DFT results

formula  system  method  remark  W 4f7/2 binding energy (referenced to the Fermi level, calibrated to one measured line) [eV]  tungsten 4f7/2 core-electron binding energy shift (ΔCEBE) from the same level in the substrate [eV]
clean (110) surface of tungsten  surface W atom (bonded to H and 10 W; level with the adsorbate-free surface's top heavy atom; one of 4 alike) beside the adsorbed product of the step SiH3* → SiH2* + H* (earlier: SiH4 dissociates at its bond to H), adsorbed at a surface density of 0.88 × 10¹⁴ per cm²  RPBE ΔSCF on r2SCAN+rVV10 geometries  its lab check passed, but had no case like this; the product may have lower forms  31.17  -0.22